M'-type yttrium tantalate(010) slab, thickness t = 5.5 Å by GGA-PBE → mean distance to the nearest neighbour 1.954 Å, distance between the film's outermost nuclei 4.574 Å, shortest distance between two atoms 1.847 Å
lead(II) oxide (space group P4/nmm, #129), free-standing 2D crystal, 4-layer by HSE → calculated band gap 2.25 eV; vs expt.: bulk PbO (α, P4/nmm): band gap = 1.96 eV (direct)
HCdOCl (space group P63mc), (11-20) surface, 3.7 Å film by r²SCAN → surface energy 0.38 J/m²
CoNiB (space group Fmmm, #69) by MACE-MPA-0 (machine-learned potential) → shear modulus (Hill average) 107.8 GPa, Young's modulus (Hill average) 281.7 GPa
ordered Ga$_{0.5}$Al$_{0.5}$N (space group Pmc2$_1$, #26) by HSE06@PBE → calculated widest gap near the Fermi level 4.133 eV, calculated gap between filled and empty levels 4.133 eV
2H-MoS2 (space group P63/mmc), neutral S vacancy, 24-atom cell, S-rich by rev-vdW-DF2 → formation energy 3.25 eV
InGa$_2$AsSb$_2$ (space group P3m1, #156) by rSCAN → density of states within about 0.4 eV of the Fermi level 0.058 states/eV per atom
TiSiO4 (space group F-43m), neutral Ti vacancy, 24-atom cell, from the pure elements by r²SCAN (remark: doubtful: it includes the strain energy of another functional's geometry) → formation energy 17.03 eV